Calculated properties

Formula; Symmetry; Case; Theory; d(Ga–As) of the most stretched bond at shear strain γ = 17.5% [Å]; d(Ga–As) of the most stretched bond at shear strain γ = 21% [Å]; d(Ga–As) of the most stretched bond at shear strain γ = 24.5% [Å]; d(Ga–As) of the most stretched bond at shear strain γ = 28% [Å]; d(Ga–As) of the most stretched bond at shear strain γ = 31.5% [Å]; d(Ga–As) of the most stretched bond at shear strain γ = 35% [Å]
GaAs (gallium arsenide); F-43m, no. 216; in shear on (001) along [110], other stresses relaxed; r²SCAN; 2.579; 2.612; 2.655; 2.711; 2.783; 3.028